Cs2NaLuI6 [Fm-3m, #225] was studied in r²SCAN+rVV10 shifted to the HSE06 gap, where its direct absorption edge (α = 10 μm⁻¹) equals 4.79 eV, its direct absorption coefficient at 589 nm equals 0.00 per μm and its ideal solar cell efficiency for a 0.5 μm thick absorber with direct absorption only equals 0.0 %.